compound  system  functional  result
an isolated pair of neutral Ga and W atoms  lowest electronic state found  scalar-relativistic r²SCAN  highest occupied orbital energy (0.35 Å apart) -5.69 eV; highest occupied orbital energy (0.4 Å apart) -5.16 eV; highest occupied orbital energy (0.45 Å apart) -5.10 eV; highest occupied orbital energy (0.5 Å apart) -5.20 eV; highest occupied orbital energy (0.6 Å apart) -4.72 eV; highest occupied orbital energy (0.7 Å apart) -4.59 eV
single gas-phase pair of neutral Sc and Xe atoms  putative electronic ground state  scalar-relativistic r²SCAN  highest occupied orbital energy (1.2 Å apart) -3.63 eV; highest occupied orbital energy (1.3 Å apart) -3.40 eV; highest occupied orbital energy (1.4 Å apart) -2.80 eV; highest occupied orbital energy (1.5 Å apart) -2.83 eV; highest occupied orbital energy (1.6 Å apart) -2.57 eV; highest occupied orbital energy (1.8 Å apart) -2.48 eV
single gas-phase pair of neutral Rb and In atoms  putative electronic ground state  scalar-relativistic r²SCAN  highest occupied orbital energy (1.3 Å apart) -3.39 eV; highest occupied orbital energy (1.4 Å apart) -3.31 eV; highest occupied orbital energy (1.5 Å apart) -3.23 eV; highest occupied orbital energy (1.6 Å apart) -3.15 eV; highest occupied orbital energy (1.8 Å apart) -3.00 eV; highest occupied orbital energy (2 Å apart) -2.87 eV
single gas-phase pair of neutral O and Zn atoms  putative electronic ground state  scalar-relativistic r²SCAN  highest occupied orbital energy (0.4 Å apart) -8.02 eV; highest occupied orbital energy (0.45 Å apart) -8.06 eV; highest occupied orbital energy (0.5 Å apart) -8.12 eV; highest occupied orbital energy (0.6 Å apart) -7.50 eV; highest occupied orbital energy (0.7 Å apart) -6.92 eV; highest occupied orbital energy (0.8 Å apart) -6.73 eV
single gas-phase pair of neutral C and Tl atoms  putative electronic ground state  scalar-relativistic r²SCAN  highest occupied orbital energy (1.1 Å apart) -5.53 eV; highest occupied orbital energy (1.2 Å apart) -5.55 eV; highest occupied orbital energy (1.3 Å apart) -5.51 eV; highest occupied orbital energy (1.4 Å apart) -5.40 eV; highest occupied orbital energy (1.5 Å apart) -5.25 eV; highest occupied orbital energy (1.6 Å apart) -5.08 eV
an isolated pair of neutral Kr and I atoms  lowest electronic state found  scalar-relativistic r²SCAN  highest occupied orbital energy (1.3 Å apart) -2.46 eV; highest occupied orbital energy (1.4 Å apart) -2.42 eV; highest occupied orbital energy (1.5 Å apart) -2.39 eV; highest occupied orbital energy (1.6 Å apart) -2.37 eV; highest occupied orbital energy (1.8 Å apart) -2.40 eV; highest occupied orbital energy (2 Å apart) -3.17 eV
single gas-phase pair of neutral H and Ag atoms  putative electronic ground state  scalar-relativistic r²SCAN  highest occupied orbital energy (0.25 Å apart) -5.73 eV; highest occupied orbital energy (0.3 Å apart) -5.73 eV; highest occupied orbital energy (0.35 Å apart) -5.74 eV; highest occupied orbital energy (0.4 Å apart) -5.75 eV; highest occupied orbital energy (0.45 Å apart) -5.76 eV; highest occupied orbital energy (0.5 Å apart) -5.78 eV
single gas-phase pair of neutral Mn and Sb atoms  putative electronic ground state  scalar-relativistic r²SCAN  highest occupied orbital energy (0.7 Å apart) -4.52 eV; highest occupied orbital energy (0.8 Å apart) -4.58 eV; highest occupied orbital energy (0.9 Å apart) -5.62 eV; highest occupied orbital energy (1 Å apart) -5.39 eV; highest occupied orbital energy (1.1 Å apart) -4.82 eV; highest occupied orbital energy (1.2 Å apart) -4.78 eV
single gas-phase pair of neutral Ne and Y atoms  putative electronic ground state  scalar-relativistic r²SCAN  highest occupied orbital energy (1.1 Å apart) -3.54 eV; highest occupied orbital energy (1.2 Å apart) -3.16 eV; highest occupied orbital energy (1.3 Å apart) -2.96 eV; highest occupied orbital energy (1.4 Å apart) -2.88 eV; highest occupied orbital energy (1.5 Å apart) -2.87 eV; highest occupied orbital energy (1.6 Å apart) -2.90 eV
single gas-phase pair of neutral Zn and Ag atoms  putative electronic ground state  scalar-relativistic r²SCAN  highest occupied orbital energy (0.3 Å apart) -2.07 eV; highest occupied orbital energy (0.35 Å apart) -6.11 eV; highest occupied orbital energy (0.4 Å apart) -5.85 eV; highest occupied orbital energy (0.45 Å apart) -5.36 eV; highest occupied orbital energy (0.5 Å apart) -5.01 eV; highest occupied orbital energy (0.6 Å apart) -3.82 eV
single gas-phase pair of neutral S and Hg atoms  putative electronic ground state  scalar-relativistic r²SCAN  highest occupied orbital energy (2.2 Å apart) -5.78 eV; highest occupied orbital energy (2.4 Å apart) -5.93 eV
an isolated pair of neutral Be and Al atoms  lowest electronic state found  scalar-relativistic r²SCAN  highest occupied orbital energy (1.2 Å apart) -5.08 eV; highest occupied orbital energy (1.3 Å apart) -5.16 eV; highest occupied orbital energy (1.4 Å apart) -5.27 eV; highest occupied orbital energy (1.5 Å apart) -5.19 eV; highest occupied orbital energy (1.6 Å apart) -4.95 eV; highest occupied orbital energy (1.8 Å apart) -4.62 eV